Simulation summary

GGA-PBE run on TaNbV2O10 in Pm, +2.25% shear strain between [010] and [100] finished: theoretical band gap = 1.70 eV
mBJ run on AgTlI₂ (silver thallium iodide) in I4/mcm, #140, +1% biaxial strain in (001), no Poisson relaxation finished: theoretical band gap = 2.02 eV
GGA-PBE run on Ge₄Si in C2/m, #12 finished: theoretical band gap = 0.49 eV [expt.: Ge0.8Si0.2 (alloy, Fd-3m): band gap = 0.86 eV (single crystal)]
GGA-PBE run on MoFe2Al in I4/mmm, -4.5% biaxial strain in the (001) plane, other dimensions held finished: theoretical band gap = 0.00 eV
r2SCAN meta-GGA run on cubic CsPbF3 in Pm-3m finished: theoretical band gap = 3.18 eV
GGA-PBEsol run on LiAuSb (lithium gold antimonide) in P4/nmm, #129, (100) in-plane biaxial strain of -1% finished: theoretical band gap = 0.00 eV
DFT-LDA run on CuBr (copper bromide), two-dimensional structure, same cell size and shape as CuI finished: theoretical band gap = 1.96 eV
GGA-PBEsol run on Hf₄N₃ (hafnium nitride) in I4/mmm, #139, (001) in-plane biaxial strain of +0.5% finished: theoretical band gap = 0.00 eV
HSE06 hybrid DFT run on AgTaO₃ (silver tantalum oxide) in R3̄c, #167 finished: theoretical band gap = 3.18 eV
HSE06@PBE run on K₂TaNbO₆ (potassium tantalum niobium oxide) in Pm, #6, +4.5% uniaxial deformation along [001] finished: theoretical band gap = 3.62 eV [expt.: unstrained KTa0.5Nb0.5O3 (alloy): band gap = 3.6 eV]
HSE06@PBE run on InGaPAs in Pm, -3% biaxial strain in the (100) plane finished: theoretical band gap = 1.07 eV
GGA-PBE run on HfSnO₄ (hafnium tin oxide) in P4̄m2, #115, at 15 gigapascals finished: theoretical band gap = 2.25 eV
GFN1-xTB (tight binding) run on W₆ZnSiSe₆ in P6̄, #174, at 9 gigapascals finished: theoretical band gap = 0.00 eV
PBE0@PBE run on Hf3SnO8 in Cmmm finished: theoretical band gap = 4.55 eV
HSE06 hybrid DFT run on Mg₂Zn₅O₇ (magnesium zinc oxide) in R3m, #160, at 16 gigapascals finished: theoretical band gap = 2.90 eV
GGA-PBEsol run on 2H-WS2 in P63/mmc finished: theoretical band gap = 0.95 eV [expt.: band gap = 1.35 eV (2H, single crystal, 300 K, indirect, optical absorption)]
PBE0@PBE run on BeZn3S4 in P3m1, -1% biaxial strain in the (11-20) plane finished: theoretical band gap = 4.63 eV
HSE06@PBE run on GeO in Cmc2₁, #36 finished: theoretical band gap = 2.72 eV
GGA-PBE run on La₂AlAs₃ (lanthanum aluminum arsenide) in P6̄m2, #187 finished: theoretical band gap = 0.00 eV
HSE06@PBE run on WMo3S8, sheet finished: theoretical band gap = 2.22 eV
r2SCAN meta-GGA run on AlIn3As4 in P-43m, on the lattice of AlIn3P4 finished: theoretical band gap = 1.35 eV
GW (G₀W₀@PBE) run on InAlPSb in Pmm2, #25, (001) in-plane biaxial strain of +1% finished: theoretical band gap = 0.66 eV
HSE06@PBE run on BaSrCaMgGe₂O₈ in P3m1, #156 finished: theoretical band gap = 5.35 eV
HSE06@PBE run on CdZn₂O₃ (cadmium zinc oxide) in Cmc2₁, #36 finished: theoretical band gap = 1.75 eV